First-principles data

| Compound | Space group | Theory | Real part of the dielectric constant at a wavelength of 633 nm | Imaginary part of the dielectric constant at a wavelength of 633 nm |
|---|---|---|---|---|
| La2InGe2 | P4/mbm | r2SCAN | 3.1 | 24 |
| Heusler Au2TiIn | - | r2SCAN | 9.8 | 21 |
| BaAgIn2 | R-3m | r2SCAN | -0.16 | 8.7 |
| MnNi4Ga3 | R-3m | r2SCAN | -0.83 | 12 |
| Ca2Pd4Sn3As | P-4m2 | r2SCAN | -9.6 | 9.5 |
| CaY3Rh8 | R3m | r2SCAN | -16 | 22 |
| LaNiGa | P2_1/c | r2SCAN | 3.4 | 21 |
| MgZr2Rh | P4mm | r2SCAN | -2.2 | 19 |